Computed values

Task: estimate the DFT-r2SCAN result for CuPt-ordered InGaSb2 in R3m (at 1.5 GPa).
Answer: theoretical band-gap energy 0.00 eV
As measured, Ga0.5In0.5Sb (alloy, F-43m) at ambient pressure has a band gap of 0.43 eV.